First-principles data

Task: estimate the PBE0-D3(BJ)//ωB97X-D3(BJ) result for the reaction GeClBr(g) + e⁻ → GeBr(g) + Cl⁻(g) (remark: not checked against measurements).
Answer: Eth (thermochemical, 0 K) 0.50 eV

Task: estimate the ωB97M-V//ωB97X-D3(BJ) result for the gas-phase dissociative ionization e⁻ + HOCH2CH2OH → CH2CH2OH + OH⁺ + 2 e⁻ (parent molecule: ethylene glycol).
Answer: Eth (thermochemical, 0 K) 17.03 eV